Calculated properties

With r2SCAN+rVV10, we obtain for ordered Mg0.5Hg0.5Te (space group R3m, #160) an energy above hull of 11 meV/atom, a cohesive energy of 2.48 eV/atom, a density of 5.86 g/cm³ and a formation energy with spin-orbit coupling of -0.587 eV/atom.